Simulation summary

SiO2(101) (α-cristobalite, 4.9 single silanols/nm²), band of the O-H stretch of OH bonded to Hf (one mode per cell) at the reacting site after the step Hf-O-H* + HfCl4 → Hf-O-HfCl3* + HCl (earlier: HfCl4 binds at O-H and loses Cl as HCl, then H2O replaces the grafted group's Cl with OH, releasing HCl (three times)), simulation cell of 1.6 nm²; PBEsol (remark: the product may have lower forms); mean bond length ⟨r⟩ of the stretching bonds 0.969 Å
gaseous PtOF, name: fluorooxoplatinum; B2GP-PLYP-D3(BJ)//ωB97X-D3(BJ) (remark: the doublet is spin-contaminated, so the true gap may differ much; a ground state's spin is unsure); doublet–quartet electronic energy gap (E_D − E_Q) 0.33 eV
Al3Zr in I4/mmm, exchange of a host Al atom with a neighboring Al vacancy, initial site Al 4c, final site Al 4e, hop distance 2.95 Å, jump vector [0, -0.5, -0.13] in crystal coordinates, Strukturbericht D0_23; PBEsol + a wind-force scattering model (remark: the same calculation in r2SCAN missed its lab check; the scattering model may not suit this case; its sign is often wrong in transition metals); electron-wind parameter K = ρZ_wind for I ∥ jump vector, counted negative when the wind drives the atom along the electron flow -65 micro-ohm cm
polar o-HfO2 with 3.12% of the cations replaced by Mg and 1.56% of the O sites left vacant as compensation, (001) thin film under -1% biaxial strain, one quasirandom Hf31MgO63 supercell; PBEsol (remark: not checked against measurements); calculated VBM–CBM gap (counting any defect levels) 3.78 eV